Task: estimate the r²SCAN+rVV10 result for one Sr atom on free-standing monolayer h-BN with a 21.8° tilt boundary of pentagons and heptagons, with B-B bonds (where it lands from below).
Answer: Q_B(Sr) 0.86 e, local magnetic moment on the Sr atom from Hirshfeld partitioning 0.57 μ_B, total spin moment M_tot 0 μ_B and shortest Sr-B distance 2.67 angstrom